Simulation summary

| Compound | Symmetry | System | Theory | Remark | Result |
|---|---|---|---|---|---|
| MnPt3Cu | Cmcm | (110) face, t_film = 7.6 Å | AM05 | not the ground state | net spin moment 0.90 Bohr magnetons per atom |
| SrCa2Nb3O9 | P-3m1 | - | vdW-DF-C09 | - | computed energy band gap 0.00 eV |
| Cd2SnSe3S | P1 | - | HSE06 | - | computed energy band gap 1.83 eV |
| Ti2Sn3S4Se6 | P1 | gallium dopant on a tin site (next to 2 S and 4 Se), substitution level 1/6 | BEEF-vdW | - | computed widest DOS gap near the Fermi level EF 0.317 eV; computed energy separation between the highest filled and lowest empty states 0.000 eV |